Calculated properties

[SOGGA] ErSeF in P4/nmm, #129: net magnetic moment μ = 0.96 Bohr magnetons per atom
[LDA] KLiTe in P6_3/mmc, #194 (remark: without LO-TO splitting): ω_max(Γ) = 354 1/cm
[MACE-MPA-0 (machine-learned potential)] InAl3N2As2 in P3m1, #156: incompressibility = 92 GPa
[rVV10] SiTe2 in P21/c: lowest ω_opt(Γ) (< 0 if imaginary) = 38.91 1/cm
[PET-OMat-S (machine-learned potential)] CoNi3V2Si6 in Fmm2, #42: E_f = -0.40 eV/atom
[r2SCAN] Ta2Ge in I4/mmm, #139: computed VBM–CBM gap = 0.00 eV [observed: Ta2Ge (phase not stated): band gap = 0 eV (a metal, no gap)]
[HSE06] Ba2Li in I4/mcm, #140, on the lattice of Ba2Zn: computed VBM–CBM gap = 0.00 eV
[rVV10] PCl2Br in P1, #1: electron effective mass m* = 0.47 m₀